An As atom (bonded to 1 Al at 2.41 Å, 2 Ga at 2.51 to 2.53 Å and 1 As at 2.53 Å; 1.1 Å into the GaAs from the interface) in a stack of Al2O3 on GaAs(001) with As termination was studied in HSE06 hybrid DFT (remark: one small model of the interface), where its IAO-derived net atomic charge q(As) in the ground state equals -0.12 e.

Tetraisopropoxohafnium adsorbed on a full inhibitor layer of acetylacetone (enol) (bound by Hacac → C5H7O2* + ½ H2; 2.7 per nm²) on bare tungsten(110) (1.48 nm² slab cell, gas phase at 10 Pa) was studied in transition-state theory on rev-vdW-DF2//r2SCAN+rVV10 (remark: not checked against measurements; with estimated vibrations), where its lg θeq for molecular adsorption at 250 °C, with no reactions considered equals -9.6.

the reaction ZrH2Cl(g) → ZrHCl(g) + H(g) was studied in ωB97M-V//ωB97X-D3(BJ) (remark: not checked against measurements; a structure keeps a stray imaginary mode), where its D_0 equals 3.14 eV.

H2 adsorbed on β-Si3N4(0001) with 6.0 OH and 6.0 NH per nm², carrying the product of O-H* + Ru(EtCp)2 → O-Ru(EtCp)* + EtCpH (1.50 nm² supercell) was studied in HSE06-D3(BJ)//r2SCAN+rVV10 (remark: not checked against measurements; includes a rearrangement of the surface; the slab has a lower form), where its energy of molecular adsorption, with negative values meaning bound equals -0.47 eV.

the reaction in which H2O2 in water oxidizes the germanium–silicon bond of the SiGe model cluster Ge(SiH3)(OH)2-SiH3 (no further explicit waters, etchant at 1 mol/L, one-step oxidation) was studied in PBE0-D3(BJ)/SMD//B3LYP-D4 (remark: this method missed its lab check; B3LYP-D4 and ωB97M-V disagree, so the saddle may be misplaced; a lower path may exist; ωB97M-V's barriers for Ge and SiGe are far above those from measured etch rates), where its activation free energy at 25 °C (largest rise from the reactants or any earlier minimum) equals 133.0 kJ/mol and its log10 of the reaction rate per bond in 1/s from the Eyring equation at 25 °C with 1 M etchant equals -10.5.

Within r2SCAN meta-GGA, a La substitutional on Si (LaSi) in 3C-SiC (electrically neutral, paramagnetic with 1 unpaired e⁻) is found to have a d(La–C) to the closest C atom of 2.29 Å, a bond-stretching force constant k between La and its nearest C neighbor of 8.0 eV/Å², a La–C distance (2nd to 4th nearest C atoms) of 2.30 Å and a bond-stretching force constant between lanthanum and each of its 2nd to 4th closest carbon atoms of 10.0 eV/Å².

Within LC-ωPBE-D3(BJ)/SMD//B3LYP-D4, aqueous Si-Si bond oxidation with H2O2 as the oxidant in the Si(GeH3)2(OH)-SiH3 cluster used to model SiGe (with 3 extra water molecules treated explicitly, 1 mol L⁻¹ etchant, oxidation via a multistep mechanism) (remark: this method missed its lab check; the change with temperature is unreliable) is found to have a log10 of the reaction rate per bond in 1/s from the Eyring equation at 80 °C with 1 M etchant of -8.8.

Si3Ge (P-4m2) with Bi on 4.17% of the Si sites (1.5×10²¹ cm⁻³) (ordered alloy, periodic array of neutral dopants, site beside 2 Si and 2 Ge, at the undoped r2SCAN lattice, site symmetry mm2, no spin-orbit coupling) was studied in LAK on r2SCAN geometries (remark: the same calculation in HSE06 missed its lab check; another form is close in energy, and other methods may prefer it), where its calculated host band gap change from the same number of free electrons alone (jellium countercharge, no dopant atoms) equals 0.001 eV.

Within PBEsol ΔSCF on r2SCAN+rVV10 geometries, an N atom (bonded to H, N and C) of intact adsorbed benzotriazole on clean NiAl(110) surface (areal coverage of 1.08 per square nanometer) (remark: not checked against measurements) is found to have a core-level N 1s binding-energy shift (relative to N bonded to H, C and N in gaseous benzotriazole, after adding the adsorbate-free surface's work function) of -1.06 eV.

Within r2SCAN+rVV10, a Hf atom (in HfI3; bonded to 3 I, and to 3 O of the surface) of reacted HfI4 (split into HfI3 (on Hf and O) and I (on Hf)) on hydroxylated monoclinic HfO2(-111) surface (2.3 terminal OH/nm², 2.3 bridging OH/nm²) (areal coverage of 0.76 per square nanometer) (remark: other products may be lower) is found to have a minimum bond distance r_min(Hf–I) of 2.73 Å, a Hf-I bond length (max) of 2.92 Å, a shortest Hf–O bond length to the surface of 1.98 Å, a Hf-O bond length to surface (max) of 2.24 Å and a vertical offset Δz from the highest non-H atom of the pre-adsorption surface of 0.7 Å.

Ga on Zn's site next to a vacancy of Zn in wurtzite ZnO in P63mc (charge 0, spin 1/2, about C1 symmetry, nucleus: Zn with 4 O at 1.97 to 1.98 Å, 3.55 Å from the atom with the most spin) was studied in HSE06 hybrid DFT (remark: the isotropic part lacks core polarization), where its zinc-67 hyperfine interaction along the principal axis of weakest coupling equals -1.58 MHz, its intermediate-magnitude principal value of the ⁶⁷Zn hyperfine tensor equals -1.78 MHz and its ⁶⁷Zn A-tensor principal value (largest by magnitude) equals -1.99 MHz.

Within scalar-relativistic PBE0, an isolated neutral Zr–Te atom pair (lowest-energy electronic solution found, vs. two non-interacting atoms) (remark: not checked against measurements) is found to have an interatomic potential energy U(r) at r = 0.35 Å of 8213.9 eV, an interatomic potential energy U(r) at r = 0.4 Å of 5632.2 eV, an interatomic potential energy U(r) at r = 0.45 Å of 4025.6 eV, an interatomic potential energy U(r) at r = 0.5 Å of 2988.5 eV, an interatomic potential energy U(r) at r = 0.6 Å of 1729.3 eV and an interatomic potential energy U(r) at r = 0.7 Å of 1017.4 eV.

layer of B adatoms on the (111) surface of Cu (surface cell area 0.9 nm²) was studied in optB88-vdW//rev-vdW-DF2 (remark: lies above a mixture of thinner and denser layers in rev-vdW-DF2), where its mean formation energy per adsorbate at 17.7 per nm², against BH3(g) and H2(g) equals -0.59 eV and its mean formation energy per adsorbate at 22.2 per nm², against BH3(g) and H2(g) equals -0.63 eV.

atomic H adsorbed on dried amorphous SiO2, with strained, exposed Si and 1.4 free OH per nm² (coverage 0.69 per nm²) was studied in r2SCAN+rVV10 (remark: one small patch, and a learned potential made the glass; the surface is metastable, as it has a lower form; a bond of the surface opens), where its E_def(surface) equals 4.04 eV, its interaction term of the adsorption energy, with adsorbate and surface in their deformed geometries equals -5.57 eV, its nonlocal correlation contribution to the adsorption energy (dispersion) equals -0.03 eV, its change in zero-point energy upon adsorption equals 0.31 eV and its highest adsorbate harmonic frequency equals 3650 cm⁻¹.

An O atom (bonded to 3 Al at 1.89 to 2.05 Å and 1 Ti at 2.21 Å; 2.3 Å from the defect's centre; 2.1 Å into the amorphous Al2O3 from the electrode's outer plane) at an O vacancy (3.9 Å into the amorphous Al2O3 from the electrode's outer plane) in a stack of TiN(001)/a-Al2O3/TiN(001) (+5.2 O/nm²) was studied in LAK ΔSCF on r2SCAN geometries (remark: atoms' shifts narrowly missed their lab check; one small model of the interface; the stack has a lower, rebuilt form; the oxide's binding energies are probably too high), where its binding energy of the oxygen 1s core level from the Fermi energy, calibrated using one experimental line equals 530.66 eV.

Within RPBE ΔSCF on r2SCAN+rVV10 geometries, an I atom (bonded to 3 Mo of the surface) of reacted HI (split into I (on Mo) and H (on Mo)) on clean (110) surface of molybdenum (areal coverage of 0.89 per square nanometer) (remark: not checked against measurements; other products may be lower) is found to have a BE(I 3d5/2) + Φ(adsorbate-free surface) − BE(I 3d5/2, I bonded to H in HI gas) of -2.90 eV.